Calculated properties

Crystal; Symmetry; System; Method; Remark; Substitutional energy [eV]
trigonal Zr3IrRhAuZn3; No. 143; Cd replacing Zn (Cd_{Zn}), 1/9 substitution; rVV10; doubtful: it includes the strain energy of another functional's geometry; 0.55